DFT results

Q: What does GGA-PBE give for La₃Ag [#194]?
A: The density of states N(E) averaged over approximately EF ± 0.2 eV is 1.266 states/eV per atom.

Q: What does GGA-PBEsol give for ordered Ba₀.₅Sr₀.₅F₂ [#129] (+1% biaxial strain parallel to (001), zero out-of-plane strain)?
A: The average nearest-neighbor distance is 2.579 Å, the shortest Sr nearest-neighbour distance is 2.546 Å and the maximum distance from Sr to its first-shell neighbors is 2.551 Å.